DFT results

Formula, Space group, System, Functional, Remark, Result
CCHCHCHCC* dissociation into CCHCHCHC* and C* on Ir(211), -, -, harmonic transition-state theory on r²SCAN+rVV10//rev-vdW-DF2, the same calculation in rev-vdW-DF2 missed its lab check on barriers, "log10(k_1/s⁻¹), forward step, T = 200 °C 3.0; log10(k_1/s⁻¹), forward step, T = 300 °C 4.9; log10(k_1/s⁻¹), forward step, T = 400 °C 6.3; 300 °C reverse rate constant per site at unit coverages, log10(k/s⁻¹) 2.8"
rutile titania, "P4_2/mnm, No. 136", "Au on the Ti site (Au_Ti), under the most favourable growth conditions for the dopant, Δμ_Au = 0 eV and Δμ_Ti = -7.76 eV relative to the elemental phases", r²SCAN with HSE06 band edges, not checked against measurements, "E_f(q = +1, E_F = E_VBM) 1.59 eV; E_f(q = 0, E_F = E_VBM) 3.26 eV; E_f(q = -1, E_F = E_VBM) 4.91 eV; E_f(q = -2, E_F = E_VBM) 7.14 eV; E_f(q = -3, E_F = E_VBM) 9.58 eV; formation energy (E_F = E_g/2) 3.22 eV"
the aqueous cleavage of the Si-Si bond of SiH2(OH)-SiF3 (a cluster model of silicon) by HF, -, "3 further explicit waters, etchant at 1 mol/L, associative path", ωB97M-V/C-PCM//B3LYP-D4, this method missed its lab check, "ΔG(separated reactants → reactant complex) at 25 °C 23.0 kJ mol⁻¹; relative Gibbs free energy of TS1 (Si-F bond forming and 2 H transfers, 25 °C, separated reactants set to zero) 42.4 kJ mol⁻¹; free energy of intermediate 1 (adduct) at 25 °C with respect to the separated reactants 26.0 kJ mol⁻¹; ΔG‡ of TS2 (Si–Si scission, 25 °C) measured from the separated reactants 40.5 kJ mol⁻¹; ΔG of the second intermediate vs. separated reactants (bond broken, new group bound to the center, 25 °C) 28.1 kJ mol⁻¹; ΔG(TS3) vs. separated reactants (Si–O formation, H transfer, 25 °C) 24.8 kJ mol⁻¹"
5-layer stack of WS2 in AbA BcB CaC BcB CaC stacking, -, "atomic planes listed from the bottom, A/B/C for anions and a/b/c for cations", rev-vdW-DF2, not checked against measurements, "in-plane lattice constant held at the single-layer value 3.170 Å; binding energy per pair of adjacent layers 22.54 meV/Å²; Δφ (electrostatic potential in vacuum, above minus below) -122.1 mV; 2D sheet polarization normal to the plane (positive toward the top) -1.081 pC/m"